binary-encounter-Bethe (BEB) theory on Hartree-Fock orbitals with an ωB97M-V threshold predicts that gaseous SiH3(NHMe) (name: (methylamino)silane) (remark: not checked against measurements) has a peak total electron-impact ionization cross section of 9.40 Å² and an electron energy at the peak of the ionization cross section of 70 eV.

binary-encounter-Bethe (BEB) theory on Hartree-Fock orbitals with an ωB97M-V threshold predicts that gaseous PtF4 (name: platinum tetrafluoride) (remark: not checked against measurements; Hartree-Fock's electronic state may differ from DFT's) has a peak total electron-impact ionization cross section of 7.54 Å² and an electron energy at the peak of the ionization cross section of 123 eV.

binary-encounter-Bethe (BEB) theory on Hartree-Fock orbitals with an ωB97M-V threshold predicts that gaseous CrO2Cl (name: chlorodioxochromium) (remark: not checked against measurements; its ionization threshold is unsure; Hartree-Fock's electronic state may differ from DFT's) has a peak total electron-impact ionization cross section of 7.92 Å² and an electron energy at the peak of the ionization cross section of 92 eV.

binary-encounter-Bethe (BEB) theory on Hartree-Fock orbitals with an ωB97M-V threshold gives gaseous TaCl3(OMe) (name: trichloro(methoxo)tantalum) (remark: not checked against measurements; Hartree-Fock's electronic state may differ from DFT's) a peak total electron-impact ionization cross section of 17.0 Å² and an electron energy at the peak of the ionization cross section of 76 eV.

binary-encounter-Bethe (BEB) theory on Hartree-Fock orbitals with an ωB97M-V threshold predicts that gaseous GeOI (name: iodooxogermanium) (remark: not checked against measurements; its ionization threshold is unsure) has a peak total electron-impact ionization cross section of 9.30 Å² and an electron energy at the peak of the ionization cross section of 61 eV.

binary-encounter-Bethe (BEB) theory on Hartree-Fock orbitals with an ωB97M-V threshold gives gaseous SeCl(OMe) (name: chloro(methoxo)selenium) (remark: not checked against measurements) a peak total electron-impact ionization cross section of 11.0 Å² and an electron energy at the peak of the ionization cross section of 74 eV.

binary-encounter-Bethe (BEB) theory on Hartree-Fock orbitals with an ωB97M-V threshold gives gaseous PH(SiH3) (name: hydrido(silyl)phosphorus) (remark: not checked against measurements) a peak total electron-impact ionization cross section of 8.81 Å² and an electron energy at the peak of the ionization cross section of 57 eV.

binary-encounter-Bethe (BEB) theory on Hartree-Fock orbitals with an ωB97M-V threshold predicts that gaseous SbCl2(NCO) (name: dichloro(isocyanato)antimony) (remark: not checked against measurements) has a peak total electron-impact ionization cross section of 13.4 Å² and an electron energy at the peak of the ionization cross section of 76 eV.

binary-encounter-Bethe (BEB) theory on Hartree-Fock orbitals with an ωB97M-V threshold gives gaseous HfCl2(NMe2)2 (name: dichlorobis(dimethylamido)hafnium) (remark: not checked against measurements; Hartree-Fock's electronic state may differ from DFT's) a peak total electron-impact ionization cross section of 24.8 Å² and an electron energy at the peak of the ionization cross section of 75 eV.

binary-encounter-Bethe (BEB) theory on Hartree-Fock orbitals with an ωB97M-V threshold gives gaseous YCp3 (name: tris(cyclopentadienyl)yttrium) (remark: not checked against measurements; Hartree-Fock's electronic state may differ from DFT's) a peak total electron-impact ionization cross section of 36.7 Å² and an electron energy at the peak of the ionization cross section of 72 eV.

binary-encounter-Bethe (BEB) theory on Hartree-Fock orbitals with an ωB97M-V threshold gives gaseous Ge(vinyl) (name: vinylgermanium) (remark: not checked against measurements) a peak total electron-impact ionization cross section of 9.18 Å² and an electron energy at the peak of the ionization cross section of 58 eV.

binary-encounter-Bethe (BEB) theory on Hartree-Fock orbitals with an ωB97M-V threshold predicts that gaseous SnH2(SiH3) (name: dihydrido(silyl)tin) (remark: not checked against measurements) has a peak total electron-impact ionization cross section of 9.77 Å² and an electron energy at the peak of the ionization cross section of 54 eV.

binary-encounter-Bethe (BEB) theory on Hartree-Fock orbitals with an ωB97M-V threshold gives gaseous Pt(CO)2(PF3) (name: dicarbonyl(trifluorophosphine)platinum) (remark: not checked against measurements; Hartree-Fock's electronic state may differ from DFT's) a peak total electron-impact ionization cross section of 15.3 Å² and an electron energy at the peak of the ionization cross section of 98 eV.

binary-encounter-Bethe (BEB) theory on Hartree-Fock orbitals with an ωB97M-V threshold gives gaseous GeMe(OH) (name: hydroxo(methyl)germanium) (remark: not checked against measurements) a peak total electron-impact ionization cross section of 8.24 Å² and an electron energy at the peak of the ionization cross section of 71 eV.

binary-encounter-Bethe (BEB) theory on Hartree-Fock orbitals with an ωB97M-V threshold predicts that gaseous CrF4 (name: chromium tetrafluoride) (remark: not checked against measurements; its ionization threshold is unsure; Hartree-Fock's electronic state may differ from DFT's) has a peak total electron-impact ionization cross section of 6.36 Å² and an electron energy at the peak of the ionization cross section of 130 eV.

binary-encounter-Bethe (BEB) theory on Hartree-Fock orbitals with an ωB97M-V threshold predicts that gaseous BMe2(OH) (name: hydroxydimethylborane) (remark: not checked against measurements) has a peak total electron-impact ionization cross section of 9.22 Å² and an electron energy at the peak of the ionization cross section of 80 eV.

binary-encounter-Bethe (BEB) theory on Hartree-Fock orbitals with an ωB97M-V threshold gives gaseous Cd(OH)2 (name: dihydroxocadmium) (remark: not checked against measurements) a peak total electron-impact ionization cross section of 7.99 Å² and an electron energy at the peak of the ionization cross section of 96 eV.

binary-encounter-Bethe (BEB) theory on Hartree-Fock orbitals with an ωB97M-V threshold gives gaseous NHSiMe3 (name: trimethylsilylaminyl radical) a peak total electron-impact ionization cross section of 13.6 Å².

binary-encounter-Bethe (BEB) theory on Hartree-Fock orbitals with an ωB97M-V threshold gives gaseous ZnCl2(SMe2) (name: dichloro(dimethyl sulfide)zinc) (remark: not checked against measurements) a peak total electron-impact ionization cross section of 17.6 Å² and an electron energy at the peak of the ionization cross section of 74 eV.

binary-encounter-Bethe (BEB) theory on Hartree-Fock orbitals with an ωB97M-V threshold gives gaseous Hnacnac (name: N,N'-dimethyl-2,4-pentanediimine (enamine)) a peak total electron-impact ionization cross section of 21.7 Å².

binary-encounter-Bethe (BEB) theory on Hartree-Fock orbitals with an ωB97M-V threshold predicts that gaseous OsO3F (name: fluorotrioxoosmium) (remark: not checked against measurements; its ionization threshold is unsure; Hartree-Fock's electronic state may differ from DFT's) has a peak total electron-impact ionization cross section of 8.14 Å² and an electron energy at the peak of the ionization cross section of 108 eV.

binary-encounter-Bethe (BEB) theory on Hartree-Fock orbitals with an ωB97M-V threshold gives gaseous SnCl4(SMe2) (name: tetrachloro(dimethyl sulfide)tin) (remark: not checked against measurements) a peak total electron-impact ionization cross section of 24.0 Å² and an electron energy at the peak of the ionization cross section of 70 eV.

binary-encounter-Bethe (BEB) theory on Hartree-Fock orbitals with an ωB97M-V threshold gives gaseous GaH2(NHtBu) (name: (tert-butylamido)dihydridogallium) (remark: not checked against measurements) a peak total electron-impact ionization cross section of 16.5 Å² and an electron energy at the peak of the ionization cross section of 76 eV.

binary-encounter-Bethe (BEB) theory on Hartree-Fock orbitals with an ωB97M-V threshold predicts that gaseous AlCl2(OMe) (name: dichloro(methoxo)aluminium) (remark: not checked against measurements) has a peak total electron-impact ionization cross section of 12.8 Å² and an electron energy at the peak of the ionization cross section of 74 eV.

binary-encounter-Bethe (BEB) theory on Hartree-Fock orbitals with an ωB97M-V threshold predicts that gaseous BMe2(OtBu) (name: (tert-butoxy)dimethylborane) (remark: not checked against measurements) has a peak total electron-impact ionization cross section of 19.2 Å² and an electron energy at the peak of the ionization cross section of 78 eV.

binary-encounter-Bethe (BEB) theory on Hartree-Fock orbitals with an ωB97M-V threshold predicts that gaseous RhCp(NMe3) (name: (cyclopentadienyl)(trimethylamine)rhodium) (remark: not checked against measurements; Hartree-Fock's electronic state may differ from DFT's) has a peak total electron-impact ionization cross section of 28.4 Å² and an electron energy at the peak of the ionization cross section of 74 eV.

binary-encounter-Bethe (BEB) theory on Hartree-Fock orbitals with an ωB97M-V threshold predicts that gaseous Ru(CO)4(CNMe) (name: tetracarbonyl(methyl isocyanide)ruthenium) (remark: not checked against measurements; Hartree-Fock's electronic state may differ from DFT's) has a peak total electron-impact ionization cross section of 21.4 Å² and an electron energy at the peak of the ionization cross section of 88 eV.

binary-encounter-Bethe (BEB) theory on Hartree-Fock orbitals with an ωB97M-V threshold gives gaseous GeMe2Cl (name: chlorodimethylgermanium) (remark: not checked against measurements) a peak total electron-impact ionization cross section of 12.5 Å² and an electron energy at the peak of the ionization cross section of 68 eV.

binary-encounter-Bethe (BEB) theory on Hartree-Fock orbitals with an ωB97M-V threshold gives gaseous SiHCl3 (name: trichlorosilane (TCS)) a peak total electron-impact ionization cross section of 11.8 Å².

binary-encounter-Bethe (BEB) theory on Hartree-Fock orbitals with an ωB97M-V threshold gives gaseous YCl2I (name: dichloroiodoyttrium) (remark: not checked against measurements; Hartree-Fock's electronic state may differ from DFT's) a peak total electron-impact ionization cross section of 15.1 Å² and an electron energy at the peak of the ionization cross section of 62 eV.

binary-encounter-Bethe (BEB) theory on Hartree-Fock orbitals with an ωB97M-V threshold gives gaseous MgH(OMe) (name: hydrido(methoxo)magnesium) (remark: not checked against measurements) a peak total electron-impact ionization cross section of 8.58 Å² and an electron energy at the peak of the ionization cross section of 65 eV.

binary-encounter-Bethe (BEB) theory on Hartree-Fock orbitals with an ωB97M-V threshold predicts that gaseous Sc(SiH3)Cl2 (name: dichloro(silyl)scandium) (remark: not checked against measurements; Hartree-Fock's electronic state may differ from DFT's) has a peak total electron-impact ionization cross section of 14.0 Å² and an electron energy at the peak of the ionization cross section of 65 eV.